Calculated properties

Formula & Space group & Case & Theory & Remark & Isotropic ²⁹Si hyperfine parameter A$_{iso}$ [MHz] & Silicon-29 dipolar hyperfine coupling constant (A∥ − A$_{iso}$)/2 [MHz] \\
\hline
c-Si & - & Hf in an interstitial position (Hf$_{\mathrm{i}}$), charge +2, spin 1, about C3v symmetry, nucleus: Si with 4 Si at 2.35 to 2.52 Å and 1 Hf at 2.78 Å, 2.78 Å from the atom with the most spin, mean of 3 alike & HSE06 & the ground state is unsure; the isotropic part lacks core polarization & 3.77 & -2.28 \\
4H-CSi & P6$_{3}$mc & defect pair of a Si vacancy and O in an interstitial position (V$_{\mathrm{Si}}$–O$_{\mathrm{i}}$), 4H polytype, charge -1, spin 1/2, on the hexagonal site of Si, about Cs symmetry, nucleus: Si with 4 C at 1.87 to 1.90 Å, 4.56 Å from the atom with the most spin, mean of 2 alike & DD-PBE0 on HSE06 geometries & the isotropic part lacks core polarization & -10.9 & -1.29 \\
alpha-quartz O$_{2}$Si & - & substitutional Be impurity at the Si site (Be$_{\mathrm{Si}}$), charge -1, spin 1/2, about C1 symmetry, nucleus: Si with 4 O at 1.61 to 1.62 Å, 1.61 Å from the atom with the most spin & DD-PBE0 on HSE06 geometries & the isotropic part lacks core polarization & 23.9 & 0.81 \\
β-N$_{4}$Si$_{3}$ & - & defect pair of Si on the N site and a N vacancy (Si$_{\mathrm{N}}$–V$_{\mathrm{N}}$), charge -3, spin 1/2, on the N site with 3 Si at a mean 1.74 Å and the N site with 3 Si at a mean 1.74 Å, about C1 symmetry, nucleus: Si with 3 Si at 2.18 to 2.20 Å, part of the defect, 3.39 Å from the atom with the most spin & PBEsol on HSE06 geometries & the isotropic part lacks core polarization & 11.5 & 1.66 \\